ωB97M-V/SMD//B3LYP-D4 gives H₃O⁺-mediated Si–O bond hydrolysis in SiF₃–OSiH₃ (SiO₂ cluster model) in aqueous solution (no explicit water beyond the model, etchant concentration 1 mol·L⁻¹, associative mechanism) (remark: this method missed its lab check; with so few waters the separated reactants lie too high, so the etchant seems too reactive) a Gibbs energy of the first transition state relative to the separated reactants (Si-O forms and H transfer, 25 °C) of 109.9 kJ/mol, a Gibbs energy of the intermediate relative to the separated reactants (adduct, 25 °C) of 68.4 kJ/mol, a Gibbs energy of the second transition state relative to the separated reactants (Si-O breaks and H transfer, 25 °C) of 109.1 kJ/mol and a Gibbs energy of the product complex relative to the separated reactants (25 °C) of 52.7 kJ/mol.
PBE0-D3(BJ)/SMD//B3LYP-D4 predicts that aqueous HF-assisted peracetic acid oxidation of the Si-Si bond of SiH₂F-SiH₃, a cluster model for silicon (nonconcerted oxidation, 3 additional explicit H₂O, 1 M preformed etchant complex) (remark: this method missed its lab check; in ωB97M-V/SMD it lies below a neighboring minimum, so is no barrier from that side) has a Gibbs energy of the first transition state relative to the separated reactants (Si-O forms and H transfer, 25 °C) of 26.4 kJ/mol.
PBE0-D3(BJ)/SMD//B3LYP-D4 predicts that Si-H bond oxidation by H₂O₂ together with HCl in water, with the Si(SiH₃)₂F-H cluster representing silicon (nonconcerted oxidation, 3 additional explicit H₂O, 1 M preformed etchant complex) (remark: this method missed its lab check; in ωB97M-V/SMD it lies below a neighboring minimum, so is no barrier from that side) has a Gibbs energy of the first transition state relative to the separated reactants (Si-O forms and H transfer, 25 °C) of 59.5 kJ/mol.
r²SCAN-D4/SMD//B3LYP-D4 predicts that aq. HO₂⁻ oxidation of Ga(OH)₂(H₂O)-AsH₂ (Ga-As bond, cluster model for GaAs) (stepwise oxidative pathway, 1 M etchant, 3 added explicit waters) (remark: this method missed its lab check; includes the metal's uptake of water; the metal may hold too few waters) has a Gibbs energy of the first transition state relative to the separated reactants (As-O forms and O-O breaks, 25 °C) of 5.4 kJ/mol, a Gibbs energy of the second transition state relative to the separated reactants (H transfer, 25 °C) of -236.8 kJ/mol, a Gibbs energy of the second intermediate relative to the separated reactants (with the bond whole and no new group other than water on the metal after the oxidant has split, 25 °C) of -298.7 kJ/mol and a Gibbs energy of the third transition state relative to the separated reactants (Ga-O forms, 25 °C) of -270.6 kJ/mol.
ωB97M-V/SMD//B3LYP-D4 predicts that H₃O⁺-mediated Si–O bond hydrolysis in Si(OH)₃–OSi(OH)₃ (SiO₂ cluster model) in aqueous solution (associative pathway, 6 additional explicit waters, etchant concentration 1 mol/L) (remark: this method missed its lab check; in ωB97M-V/SMD it lies below a neighboring minimum, so is no barrier from that side; probably too high, as the hydronium must stay beside the bond) has a Gibbs energy of the first transition state relative to the separated reactants (Si-O forms, 25 °C) of 55.1 kJ/mol.
ωB97M-V/C-PCM//B3LYP-D4 gives Ge-N bond breaking by aqueous HCl etchant on surface-oxidized Ge nitride (surface cluster model GeF₃-NH₂) (3 additional explicit water molecules, 1 M preassociated etchant, associative pathway) (remark: this method missed its lab check; no saddle was found, so a constrained structure stands in for it) a Gibbs energy of the first transition state relative to the separated reactants (Ge-Cl forms, 25 °C) of 33.4 kJ/mol.
ωB97M-V/C-PCM//B3LYP-D4 predicts that the Si-Si bond-breaking attack of HF₂⁻(aq) on the SiF₃-Si(OH)₃ cluster model of silicon (associative pathway, 3 additional explicit waters, etchant concentration 1 mol/L) (remark: this method missed its lab check; in ωB97M-V/SMD it lies below a neighboring minimum, so is no barrier from that side) has a Gibbs energy of the first transition state relative to the separated reactants (Si-F forms, 25 °C) of 1.9 kJ/mol.
ωB97M-V/C-PCM//B3LYP-D4 predicts that the aqueous cleavage of the Si-O bond of Si(OH)3-OSiH3 (a cluster model of SiO2) by H3PO4 (4 further explicit waters, etchant at 1 mol/L, associative path) (remark: this method missed its lab check; in ωB97M-V/SMD it lies below a neighboring minimum, so is no barrier from that side) has a Gibbs energy of the first transition state relative to the separated reactants (Si-O forms and H transfer, 25 °C) of 47.4 kJ/mol.
ωB97M-V/SMD//B3LYP-D4 predicts that the aqueous oxidation of the Si-Si bond of SiF3-SiH2BH3⁻ (a cluster model of boron-doped silicon) by peracetic acid (stepwise oxidative pathway, 1 M etchant, 3 added explicit waters) (remark: this method missed its lab check; in ωB97M-V/SMD it lies below a neighboring minimum, so is no barrier from that side) has a Gibbs energy of the first transition state relative to the separated reactants (Si-O forms and H transfer, 25 °C) of 49.7 kJ/mol.
ωB97M-V/C-PCM//B3LYP-D4 gives the aqueous cleavage of the Ge-H bond of GeH(SiH3)2-H (a cluster model of SiGe) by OH⁻ with N(CH3)4⁺ (3 further explicit waters, etchant at 1 mol/L, its parts already together, direct path with no adduct) (remark: this method missed its lab check; no saddle was found, so a constrained structure stands in for it) a Gibbs energy of the first transition state relative to the separated reactants (Ge-O forms and Ge-H breaks, 25 °C) of 128.0 kJ/mol.
LC-ωPBE-D3(BJ)/SMD//B3LYP-D4 gives the Si-C bond-breaking step in wet etching of low-k OSG (modeled by the SiF₃-CH₃ cluster) by aqueous F⁻ (associative pathway, 6 additional explicit waters, etchant concentration 1 mol/L) (remark: this method missed its lab check; no saddle was found, so a constrained structure stands in for it) a Gibbs energy of the first transition state relative to the separated reactants (Si-F forms, 25 °C) of 25.2 kJ/mol.
ωB97M-V/SMD//B3LYP-D4 gives the aqueous cleavage of the Si-O bond of SiF3-OSiH3 (a cluster model of SiO2) by F⁻ (1 further explicit water, etchant at 1 mol/L, associative path) (remark: this method missed its lab check; no saddle was found, so a constrained structure stands in for it; with so few waters the separated reactants lie too high, so the etchant seems too reactive) a Gibbs energy of the first transition state relative to the separated reactants (Si-O forms and H transfer, 25 °C) of 26.6 kJ/mol.
ωB97M-V/SMD//B3LYP-D4 predicts that the aqueous oxidation of the Si-Sb bond of SiH2(OH)-SbH2 (a cluster model of antimony-doped silicon) by peracetic acid (stepwise oxidative pathway, 1 M etchant, 3 added explicit waters) (remark: this method missed its lab check; in ωB97M-V/SMD it lies below a neighboring minimum, so is no barrier from that side) has a Gibbs energy of the first transition state relative to the separated reactants (Si-O forms and H transfer, 25 °C) of 74.6 kJ/mol.
ωB97M-V/SMD//B3LYP-D4 predicts that the aqueous oxidation of the Si-Si bond of Si(SiH3)3-SiH3 (a cluster model of silicon) by ClO⁻ (3 further explicit waters, etchant at 1 mol/L, multistep oxidation) (remark: this method missed its lab check; no saddle was found, so a constrained structure stands in for it) has a Gibbs energy of the first transition state relative to the separated reactants (Si-O forms, 25 °C) of 41.2 kJ/mol.
LC-ωPBE-D3(BJ)/SMD//B3LYP-D4 gives hydrolysis of Si(NH₂)₃–NHSi(CH₃)₃ (a cluster mimicking SiCN) at the Si–N bond promoted by H₃PO₄(aq) (associative pathway, 3 additional explicit waters, etchant concentration 1 mol/L) (remark: this method missed its lab check) a Gibbs energy of the first transition state relative to the separated reactants (Si-O forms, 25 °C) of -4.3 kJ/mol, a Gibbs energy of the second transition state relative to the separated reactants (2 H transfers, 25 °C) of -17.7 kJ/mol and a Gibbs energy of the second intermediate relative to the separated reactants (adduct, 25 °C) of -65.3 kJ/mol.
DLPNO-CCSD(T)/CBS//B3LYP-D4 plus ωB97M-V/SMD solvation gives the aqueous cleavage of the Si-N bond of SiF3-NHSiH3 (a cluster model of silicon nitride) by HF2⁻ (1 further explicit water, etchant at 1 mol/L, associative path) (remark: this method missed its lab check; the vibrations don't confirm a saddle; with so few waters the separated reactants lie too high, so the etchant seems too reactive) a Gibbs energy of the first transition state relative to the separated reactants (Si-F forms, 25 °C) of 26.4 kJ/mol.
ωB97M-V/C-PCM//B3LYP-D4 gives H₃PO₄-assisted water cleavage of the B–N bond, BN cluster model B(NH₂)(OH)-NHB(NH₂)₂, aqueous (associative pathway, 3 additional explicit waters, etchant concentration 1 mol/L) (remark: this method missed its lab check; no saddle was found, so a constrained structure stands in for it) a Gibbs energy of the first transition state relative to the separated reactants (B-O forms, 25 °C) of 55.5 kJ/mol.
ωB97M-V/C-PCM//B3LYP-D4 gives Si-N bond breaking in silicon nitride (modeled by the cluster Si(NH₂)F₂-NHSiH₃) by an aqueous F⁻/NH₄⁺ etchant (3 additional explicit water molecules, 1 M preassociated etchant, associative pathway) (remark: this method missed its lab check; the vibrations don't confirm a saddle) a Gibbs energy of the first transition state relative to the separated reactants (Si-F forms, 25 °C) of 37.7 kJ/mol.
PBE0-D3(BJ)/SMD//B3LYP-D4 gives Ge–Ge bond oxidation in GeH(GeH₃)(OH)-GeH₃ (a germanium cluster model) by H₂SO₅ in aqueous solution (nonconcerted oxidation, 3 additional explicit H₂O, 1 M preformed etchant complex) (remark: this method missed its lab check; no saddle was found, so a constrained structure stands in for it) a Gibbs energy of the first transition state relative to the separated reactants (Ge-O forms, 25 °C) of 28.6 kJ/mol.
PBE0-D3(BJ)/SMD//B3LYP-D4 gives Si(SiH₃)₃-Cl + HF₂⁻ (Si-Cl cleavage in water, cluster model of halogen-etched Si) (associative pathway, 6 additional explicit waters, etchant concentration 1 mol/L) (remark: this method missed its lab check; no saddle was found, so a constrained structure stands in for it) a Gibbs energy of the first transition state relative to the separated reactants (Si-F forms and H transfer, 25 °C) of 44.0 kJ/mol and a Gibbs energy of the second transition state relative to the separated reactants (Si-Cl breaks, 25 °C) of 4.3 kJ/mol.
DLPNO-CCSD(T)/CBS//B3LYP-D4 plus ωB97M-V/SMD solvation gives Ge-H bond cleavage in GeH₂(SiH₃)-H (SiGe cluster model) by aqueous NH₂O⁻ (associative pathway, 3 additional explicit waters, etchant concentration 1 mol/L) (remark: this method missed its lab check; in ωB97M-V/SMD it lies below a neighboring minimum, so is no barrier from that side) a Gibbs energy of the first transition state relative to the separated reactants (Ge-O forms, 25 °C) of 83.0 kJ/mol.
ωB97M-V/C-PCM//B3LYP-D4 predicts that the aqueous oxidation of the Si-H bond of Si(OSiH3)(SiH3)2-H (a cluster model of silicon's native oxide) by H2O2 with HCl (3 further explicit waters, etchant at 1 mol/L, its parts already together, multistep oxidation) (remark: this method missed its lab check; in ωB97M-V/SMD it lies below a neighboring minimum, so is no barrier from that side) has a Gibbs energy of the first transition state relative to the separated reactants (Si-O forms and 2 H transfers, 25 °C) of 114.8 kJ/mol.
LC-ωPBE-D3(BJ)/SMD//B3LYP-D4 predicts that the aqueous cleavage of the Si-N bond of SiF3-N(SiH3)2 (a cluster model of silicon nitride) by HF2⁻ (6 further explicit waters, etchant at 1 mol/L, associative path) (remark: this method missed its lab check; no saddle was found, so a constrained structure stands in for it) has a Gibbs energy of the first transition state relative to the separated reactants (Si-F forms, 25 °C) of 39.0 kJ/mol.
ωB97M-V/SMD//B3LYP-D4 gives the Ge–O bond-breaking reaction in the etching of SiGe oxide by aqueous HF with H₃O⁺, modeled by the Ge(OH)F₂-OSiH₃ cluster (3 additional explicit water molecules, 1 M preassociated etchant, associative pathway) (remark: this method missed its lab check; in ωB97M-V/SMD it lies below a neighboring minimum, so is no barrier from that side) a Gibbs energy of the first transition state relative to the separated reactants (Ge-F forms and H transfer, 25 °C) of 28.3 kJ/mol and a Gibbs energy of the third transition state relative to the separated reactants (2 H transfers, 25 °C) of -13.0 kJ/mol.
PBE0-D3(BJ)/SMD//B3LYP-D4 predicts that the aqueous oxidation of the Si-H bond of SiH(NH2)2-H (a cluster model of hydrogen-rich nitride or polysilazane) by peracetic acid (3 further explicit waters, etchant at 1 mol/L, multistep oxidation) (remark: this method missed its lab check; no saddle was found, so a constrained structure stands in for it; in ωB97M-V/SMD it lies below a neighboring minimum, so is no barrier from that side) has a Gibbs energy of the first transition state relative to the separated reactants (Si-O forms, 25 °C) of 25.5 kJ/mol.
ωB97M-V/C-PCM//B3LYP-D4 predicts that the aqueous cleavage of the Si-H bond of Si(OH)-H on an edge of a ten-atom cage cut from silicon and capped with H, as on a (100) face (a cluster model of silicon) by F⁻ with NH4⁺ (3 additional explicit water molecules, 1 M preassociated etchant, associative pathway) (remark: this method missed its lab check; the vibrations don't confirm a saddle) has a Gibbs energy of the first transition state relative to the separated reactants (Si-F forms, 25 °C) of 44.8 kJ/mol.
ωB97M-V/SMD//B3LYP-D4 predicts that the aqueous cleavage of the Si-Si bond of SiF3-SiH2CH3 (a cluster model of carbon-doped silicon) by OH⁻ (3 further explicit waters, etchant at 1 mol/L, associative path) (remark: this method missed its lab check) has a Gibbs energy of the first transition state relative to the separated reactants (Si-O forms and 2 H transfers, 25 °C) of 36.3 kJ/mol, a Gibbs energy of the first intermediate relative to the separated reactants (adduct, 25 °C) of -63.2 kJ/mol, a Gibbs energy of the second transition state relative to the separated reactants (Si-Si breaks, 25 °C) of 33.1 kJ/mol, a Gibbs energy of the second intermediate relative to the separated reactants (with the bond broken and a new group on the center, 25 °C) of 21.0 kJ/mol, a Gibbs energy of the third transition state relative to the separated reactants (2 H transfers, 25 °C) of 27.3 kJ/mol and a Gibbs energy of the product complex relative to the separated reactants (25 °C) of -178.3 kJ/mol.
PBE0-D3(BJ)/SMD//B3LYP-D4 predicts that H₃O⁺-promoted hydrolysis of the Ge–O bond of the SiGe oxide model cluster Ge(OH)₃-OSiH₃ in water (associative pathway, 2 additional explicit waters, etchant concentration 1 mol/L) (remark: this method missed its lab check; in ωB97M-V/SMD it lies below a neighboring minimum, so is no barrier from that side; probably too high, as the hydronium must stay beside the bond) has a Gibbs energy of the first transition state relative to the separated reactants (Ge-O forms and H transfer, 25 °C) of 35.0 kJ/mol.
ωB97M-V/C-PCM//B3LYP-D4 predicts that aq. H₂O₂ oxidation of Si(GeH₃)(OH)F-GeH₃ (Si-Ge bond, SiGe cluster model) (stepwise oxidative pathway, 1 M etchant, 3 added explicit waters) (remark: this method missed its lab check; in ωB97M-V/SMD it lies below a neighboring minimum, so is no barrier from that side) has a Gibbs energy of the first transition state relative to the separated reactants (Si-O forms and H transfer, 25 °C) of 43.0 kJ/mol.
r²SCAN-D4/SMD//B3LYP-D4 predicts that In-As bond breaking by H₂SO₄(aq) in InAs modeled as an In(OH)₂(H₂O)-AsH₂ cluster (1 M pre-complexed etchant, +3 explicit H2O, new metal-ligand bond forms first) (remark: this method missed its lab check; the vibrations don't confirm a saddle; includes the metal's uptake of water; the metal may hold too few waters) has a Gibbs energy of the first transition state relative to the separated reactants (In-O forms, 25 °C) of -67.7 kJ/mol.
DLPNO-CCSD(T)/CBS//B3LYP-D4 plus ωB97M-V/SMD solvation gives Si-Si cleavage by HF₂⁻(aq) in silicon modeled as the SiH₃-SiH₃ cluster (1 extra explicit H2O, etchant concentration 1 mol/L, stepwise via adduct) (remark: this method missed its lab check; in ωB97M-V/SMD it lies below a neighboring minimum, so is no barrier from that side; the vibrations don't confirm a saddle; with so few waters the separated reactants lie too high, so the etchant seems too reactive) a Gibbs energy of the first transition state relative to the separated reactants (Si-F forms, 25 °C) of 68.0 kJ/mol.
PBE0-D3(BJ)/SMD//B3LYP-D4 gives Si-H bond breaking by aqueous NH₂O⁻ etchant on silicon (Si(SiH₃)F₂-H cluster model) (associative pathway, 3 additional explicit waters, etchant concentration 1 mol/L) (remark: this method missed its lab check; in ωB97M-V/SMD it lies below a neighboring minimum, so is no barrier from that side) a Gibbs energy of the first transition state relative to the separated reactants (Si-O forms and H transfer, 25 °C) of 23.2 kJ/mol.